| Crystal | System | Method | Remark | Result |
|---|---|---|---|---|
| a free-standing (011) film of 8 cation layers cut from polar orthorhombic (Pca21) Hf0.5Zr0.5O2 | polar axis c, Hf and Zr in alternate planes, with 1 × (Cl⁻ added on the positive face and H⁺ added on the negative face) per 37 Å² cell | r2SCAN+rVV10 | not checked against measurements | spacing between cation layers 1 and 2 (counted from the polarization's positive face) 1.398 Å; spacing between cation layers 2 and 3 (counted from the polarization's positive face) 1.971 Å; spacing between cation layers 3 and 4 (counted from the polarization's positive face) 1.723 Å; spacing between cation layers 4 and 5 (counted from the polarization's positive face) 1.838 Å; spacing between cation layers 5 and 6 (counted from the polarization's positive face) 1.736 Å; spacing between cation layers 6 and 7 (counted from the polarization's positive face) 1.876 Å |
| isolated slab with 3 metal-atom layers built from bulk ferroelectric Pca21 HfO2 in the (001) orientation | spontaneous polarization along c, positive termination takes up 1 OH⁻ and negative termination 1 H⁺, both per 26 Å² | r2SCAN+rVV10 | not checked against measurements | spacing between cation layers 1 and 2 (counted from the polarization's positive face) 2.433 Å; spacing between cation layers 2 and 3 (counted from the polarization's positive face) 2.466 Å |
| a free-standing (011) film of 8 cation layers cut from polar orthorhombic (Pca21) ZrO2 | polar axis c, with 1 HCl taken up on each face per 38 Å² cell | r2SCAN+rVV10 | not checked against measurements; it may have no barrier to the lower form; only metastable | spacing between cation layers 1 and 2 (counted from the polarization's positive face) 1.472 Å; spacing between cation layers 2 and 3 (counted from the polarization's positive face) 1.982 Å; spacing between cation layers 3 and 4 (counted from the polarization's positive face) 1.734 Å; spacing between cation layers 4 and 5 (counted from the polarization's positive face) 1.888 Å; spacing between cation layers 5 and 6 (counted from the polarization's positive face) 1.707 Å; spacing between cation layers 6 and 7 (counted from the polarization's positive face) 1.934 Å |